Calculations on trigonal CoGaNi2Ti2 (P-3m1) with r²SCAN yield a net magnetic moment μ of 0.00 μB per atom.

Calculations on TmAgS2 (I41md) with r²SCAN (remark: 4f moments left out) yield a net magnetic moment μ of 0.00 μB per atom.

Calculations on triclinic Ca8Fe8La8MnO48Ta7 (P1) with r2SCAN+U (remark: the magnetic order is undecided) yield a net magnetic moment μ of 0.03 μB per atom.

Calculations on Mg3In28CrN32 (P1) with r²SCAN yield a net magnetic moment μ of 0.00 μB per atom.

Calculations on trigonal Te2TiTl (P-3m1) with r²SCAN (remark: the magnetic order is undecided) yield a net magnetic moment μ of 0.00 μB per atom.

Calculations on Mg3N2 (R-3) with r²SCAN yield a net magnetic moment μ of 0.00 μB per atom.

Calculations on hexagonal InPt2Sb (P-6m2) with r²SCAN yield a net magnetic moment μ of 0.00 μB per atom.

With r²SCAN, we obtain for orthorhombic Co4MnNi5 (Cmmm) a net magnetic moment μ of 1.46 μB per atom.